DFT results

crystal & space group & case & functional & remark & result \\
\hline
LuVO₄ & - & slab cut parallel to the (001) plane, about 8 Å thick (on the ordered crystal's own axes) & HSE12s & - & theoretical band gap E_g 4.26 eV \\
ordered Ga₀.₇₅Al₀.₂₅Se & P6₃mc & point defect Va_Se⁰ (site 2 of 4), 48-atom cell & HSE06+D3(BJ) & - & theoretical largest E_g near the Fermi energy 1.056 eV; theoretical gap between the highest occupied and lowest unoccupied levels 1.056 eV \\
(010) WNiAl surface & Cmmm & 14.7 Å film & SOGGA & doubtful: it includes the strain energy of another functional's geometry & surface energy per unit area 3.52 J m⁻² \\
Sc₄InBiN₂ & P6̄m2 & point defect Va_Sc⁰ (site 1 of 2), 32-atom cell & r²SCAN+SOC & - & electronic DOS in a window of about ±0.4 eV centered on the Fermi energy 0.455 states/eV per atom \\
SrMn₂F₆ & P3̄1m & point defect Fᵢ⁰, 27-atom cell & RS-DDH & - & cell spin magnetic moment 29 Bohr magnetons; highest spin moment of any atom 4.505 Bohr magnetons \\
CsRbMgFeH₆ & P3m1 & - & r²SCAN+rVV10 & doubtful & m_e* 1.09 m_0 \\
WRu2 & I41/amd & - & PBEsol+DMFT & - & maximum PM-phase persistent d-shell moment 0.095 Bohr magnetons; maximum instantaneous local moment of a d shell 1.549 Bohr magnetons; effective mass enhancement 1.141 \\
MnFe3Pt4Ni8 & Pmm2 & Au substituting for Pt (site 2 of 4), 25% Au & WC & - & electronic DOS in a window of about ±0.4 eV centered on the Fermi energy 0.857 states/eV per atom; spin polarization near E_F -45.89 %; cell spin magnetic moment 18.81 Bohr magnetons; highest spin moment of any atom 3.297 Bohr magnetons \\
NaCl-type CdSe & - & point defect Sb_Se, 1 in 27 & PET-OMAD-S+D3(BJ) (machine-learned potential) & - & energy of substitution 1.81 eV \\
KNaBeGeCl₆ & R3 & - & DFT (PBEsol) & - & enthalpy of formation -1.45 eV atom⁻¹ \\
ordered Ba₀.₅Sr₀.₅ZnSi₀.₅Sn₀.₅ & P3m1 & point defect Va_Zn⁰ (next to 3 Sn), 24-atom cell & hybrid DFT (HSE06) & - & electronic DOS in a window of about ±0.4 eV centered on the Fermi energy 0.209 states/eV per atom \\
Nb₇ReRh₈ & Fmmm & close pair & hybrid DFT (HSE06) & doubtful: it includes the strain energy of another functional's geometry & defect pairing energy (negative when pairing is favourable) 0.821 eV \\
(110) RuIr₄ surface & I4/m & 12.8 Å film & DFT (PBEsol) & - & surface energy per unit area 3.67 J m⁻² \\
NaAgC₂ & P4/mmm & - & hybrid DFT (HSE06) & - & theoretical band gap E_g 2.11 eV \\
rock-salt ZrN & Fm-3m & neutral Zr vacancy, 32-atom cell, N-rich & DFT (PBEsol) & doubtful & defect formation enthalpy ΔH_f -0.23 eV \\
Pt₂Pd₅Al & Pbam & point defect Nᵢ⁰, 32-atom cell & DFT (r2SCAN) & - & largest atomic shift in the host crystal 0.380 Å \\
KAs₂ & C2/m & point defect Ba_K, 1 in 12 & hybrid DFT (HSE06) & - & theoretical largest E_g near the Fermi energy 0.691 eV; theoretical gap between the highest occupied and lowest unoccupied levels 0.000 eV \\
BaMg2PNO8 & P3 & - & hybrid DFT (HSE06) & - & average volume per atom 14.3 A^3/atom \\
BaSr₂MoN₄ & Pmn2₁ & - & DFT (r2SCAN) & - & theoretical largest E_g near the Fermi energy 2.534 eV; theoretical gap between the highest occupied and lowest unoccupied levels 2.534 eV \\
L12 YbIn₃ & - & - & DFT (PBEsol) & - & electronic DOS in a window of about ±0.2 eV centered on the Fermi energy 0.557 states/eV per atom; Fermi velocity averaged over the Fermi surface 5.931 10⁵ m/s \\
AgNCO & Cmcm & point defect Cr_Ag, 1 in 8 & DFT (LDA) & doubtful: the moment doesn't fit the electron count, so bands are partly filled on this k-mesh & cell spin magnetic moment 4.59 Bohr magnetons; highest spin moment of any atom 3.773 Bohr magnetons \\
(112̄0) K₄BeP₂ surface & R3̄m & 5.5 Å film & DFT (PBEsol) & - & surface energy per unit area 0.26 J m⁻² \\
Ba2RhAgN & P4/mmm & Mn substituting for Ag, 1 in 6 & DFT (r2SCAN) & - & energy of substitution 1.77 eV \\
ordered SnS₀.₅Se₁.₅ & Cm & freestanding sheet, 1 layer & HISS & - & theoretical smallest direct gap 1.959 eV \\